Calculated properties

An O atom (bonded to 1 Ga and 2 Zn; 3.19 Å from the defect) at an O vacancy holding two H (charge +2; as one H on metal and a hydroxyl; the missing O was bonded to 1 Ga and 3 Zn; nearest metals Ga at 1.7 Å, Zn at 2.1 Å, Zn at 2.3 Å, Zn at 2.9 Å and Ga at 3.4 Å) in amorphous ternary oxide containing gallium and zinc in a mole ratio of 1 to 2 was studied in HSE06 on r2SCAN geometries (remark: such values missed their lab check; a learned potential made the glass), where its C_Q(¹⁷O) equals 6.56 MHz.
Within HSE06 hybrid DFT, missing O atom near the interface of amorphous ZrO2 with amorphous SiO2 (mixed Si/Zr coordination (2 Si, 1 Zr), 1.4 Å inside a-SiO2 from interface 2) (remark: one site in one model; this method missed its lab check) is found to have an isotropic part of the 29Si hyperfine tensor at the atom with the largest spin, charge state +1 of -624.0 MHz.
a freestanding (111)-oriented cubic Fm-3m HfO2 thin film with a thickness of 5 cation layers (after adsorption of 4 H2O per 44 Å² on each of the two surfaces) was studied in one-shot HSE06 on r2SCAN+rVV10 orbitals and geometries (remark: not checked against measurements; the film left that phase as it relaxed, and what it became depends on the search; sensitive to the arrangement of H; the k-mesh can miss a band edge), where its mean ionization potential (IP) of the top and bottom surfaces equals 6.60 eV and its EA (average of both surfaces) equals 0.96 eV.
O-site C next to O-site F (C_O–F_O) in quartz (SiO2) in P3_221, no. 154 (M_tot = 1 μ_B at q = 0, M_tot = 0 μ_B at q = -1) was studied in DD-r2SCAN, where its mass-weighted lattice relaxation ΔQ between the 0 and -1 charge states equals 1.61 amu^½ Å and its maximum atomic displacement between charge states 0 and -1 equals 0.10 Å.
Within r2SCAN on r2SCAN+rVV10 geometries, a Si atom (bonded to 2 C and 2 N, and to N of the surface) of intact adsorbed SiMe2(NMe2)2 on pristine β-Si3N4(0001) (adsorption density 0.67 nm⁻²) (remark: the surface is metastable, as it has a lower form; at best metastable, as a reacted form is lower) is found to have a Bader effective charge of silicon in the ground state of 2.85 e, a Bader atomic charge q(Si) in the core-hole final state, hole charge counted of 2.04 e and an increase in the adsorbate's Bader electron population with the core hole (an overestimate of the charge transfer) of 0.32.
Within r2SCAN meta-GGA, an In atom (neighbours O at 2.04, 2.07, 2.10, 2.19 and 2.45 Å; nearest metal Zn at 2.87 Å; 6.17 Å from the defect) at an O vacancy holding one H (charge 0; as H on metal; the missing O was bonded to 2 In and 1 Zn; nearest metals In at 2.0 Å, Zn at 2.1 Å, In at 2.6 Å, Ga at 3.2 Å and Ga at 3.3 Å) in non-crystalline InGaZnO4 formed by cooling at 270 kelvin per picosecond (remark: a learned potential made the glass; it may ionize in a larger cell; this form is never the stable one in HSE06) is found to have a s-orbital spin population in the atom's PAW sphere of 0.007 electrons, a p component of the local spin magnetization in the PAW sphere of 0.002 electrons and an on-site d spin population (PAW sphere) of 0.000 electrons.
Co on Al's site in NbAl3 in I4/mmm (the lowest of the inequivalent sites) was studied in PBEsol on r2SCAN geometries (remark: not checked against measurements), where its defect formation energy of dissolved Co, chemical potentials fixed by bulk Co and bulk Al equals 1.15 eV.
Within PBEsol ΔSCF on r2SCAN geometries, an Al atom (bonded to 2 O at 1.88 Å and 4 Mo at 2.66 to 3.09 Å; 2.2 Å into the amorphous Al2O3 from the electrode's outer plane) in a stack of Mo(110)/a-Al2O3/Mo(110) (remark: atoms' shifts narrowly missed their lab check; one small model of the interface; the stack has a lower, rebuilt form; the oxide's binding energies are probably too high) is found to have an Al 2p BE (vs. EF, calibrated to one measured line) of 73.93 eV.